Simulation summary

formula & space group & theory & remark & E$_{f}$ [eV atom⁻¹] \\
\hline
KLiO$_{6}$Ta$_{2}$ & R3, No. 146 & PBE & - & -2.78 \\
MgAgAuSn & F-43m & PBEsol & - & -0.24 \\
HfCuGe & I4/mmm & vdW-DF2 & doubtful: it includes the strain energy of another functional's geometry & -0.19 \\
SrGe2Si2 & P-3m1 & PBE+D3 & doubtful: it includes the strain energy of another functional's geometry & -0.16 \\
GeNiTi & Pnma, No. 62 & PBE & - & -0.67 \\
ordered Ge$_{0.5}$Si$_{0.5}$O$_{2}$ & R$\bar{3}$m, No. 166 & MACE-MPA-0 (machine-learned potential) & - & -2.30 \\
K2Al2SSe3 & P3m1 & PBE+D3(BJ) & - & -0.89 \\
CdIn2SiO6 & P-6m2 & RPBE & doubtful: it includes the strain energy of another functional's geometry & -1.32 \\